DFT results

Compound, Space group, Functional, Result
C19H15N3O3, P-1, r2SCAN+rVV10, electron mass (at 16° from [1−10]) 4.0 m_e; electron mass (at 13° from [110]) 6.3 m_e
Ca2GeP2, Cmc21, r²SCAN, electron mass (along a) 0.14 m_e; electron mass (along c) 0.95 m_e; electron mass (along b) 1.5 m_e
CuCoGaO4, Imma, r2SCAN+U, electron mass (along b) 1.1 m_e; electron mass (along a) 2.3 m_e; electron mass (along c) 4.4 m_e
AgUF6, P42/mcm, r2SCAN+U, electron mass (in the ab plane) 16 m_e
Na3Sc2NpS6, C2/m, r²SCAN, electron mass (along b) 0.71 m_e; electron mass (along a) 0.79 m_e; electron mass (normal to the ab plane) 1.1 m_e
NaTlHg2Cl8, P-1, r2SCAN+rVV10, electron mass (at 15° from [111]) 0.67 m_e; electron mass (at 20° from [11−1]) 0.78 m_e; electron mass (at 4° from [1−10]) 1.2 m_e
C11H12N4O3S, P-1, r2SCAN+rVV10, electron mass (at 19° from [01−1]) 2.6 m_e; electron mass (at 16° from [111]) 8.8 m_e; electron mass (at 17° from a) 39 m_e
C9H7FN2O, P212121, r2SCAN+rVV10, electron mass (along a) 4.5 m_e; electron mass (along b) 21 m_e
Ba3PN, P63/mmc, r2SCAN+rVV10, electron mass (in the ab plane) 0.31 m_e; electron mass (along c) 1.2 m_e
C14H8N2O4, Pc, r2SCAN+rVV10, electron mass (along b) 5.6 m_e; electron mass (along c) 12 m_e
TlMnZrF7, Cmcm, r2SCAN+U, electron mass (along a) 1.0 m_e; electron mass (along c) 2.1 m_e; electron mass (along b) 2.4 m_e
La3MoN5, I4/mcm, r²SCAN, electron mass (in the ab plane) 0.95 m_e; electron mass (along c) 2.2 m_e
YNb(PO4)2(SO4), Cc, r²SCAN, electron mass (along c) 2.8 m_e; electron mass (along b) 5.9 m_e
Sr2EuCu2GaO7, Ima2, r²SCAN, electron mass (along b) 14 m_e; electron mass (along c) 14 m_e
C4H9N3O6, P1, r2SCAN+rVV10, electron mass (at 20° from [1−10]) 9.7 m_e; electron mass (at 3° from [110]) 14 m_e
C11H7N, P21, r2SCAN+rVV10, electron mass (along a) 2.2 m_e; electron mass (along b) 6.0 m_e; electron mass (normal to the ab plane) 8.2 m_e
LiPuS2, R-3m, r²SCAN, electron mass (in the ab plane) 8.6 m_e
inverse trirutile Cr2WO6, P42/mnm, r2SCAN+U, electron mass (in the ab plane) 1.2 m_e; electron mass (along c) 1.3 m_e
FeNb3(PO4)6, R3, r2SCAN+U, electron mass (in the ab plane) 44 m_e; electron mass (along c) 28 m_e
LaInTe2, Amm2, r2SCAN+rVV10, electron mass (along a) 0.068 m_e; electron mass (along b) 0.29 m_e; electron mass (along c) 2.6 m_e
AgBO2, C2/c, r2SCAN+rVV10, electron mass (normal to the bc plane) 0.41 m_e; electron mass (along b) 0.88 m_e; electron mass (along c) 1.8 m_e
La4Co3CrO12, P-1, r2SCAN+U, electron mass (along c) 0.73 m_e; electron mass (at 19° from [1−10]) 1.4 m_e; electron mass (at 19° from [110]) 1.8 m_e
AgPS2, C2/c, r²SCAN, electron mass (at 13° from [101]) 0.49 m_e; electron mass (along b) 3.4 m_e; electron mass (at 12° from [10−1]) 3.6 m_e
Sr3In2(SeO3)6, R-3c, r²SCAN, electron mass (in the ab plane) 1.3 m_e; electron mass (along c) 2.5 m_e